| Formula | Space group | Functional | Volume per atom [A^3/atom] |
|---|---|---|---|
| Y₂Mn₃NiSi₄ | P-4m2 | r²SCAN | 15.8 |
| HgZnSe₂ | I-42d | OFR2 | 25.4 |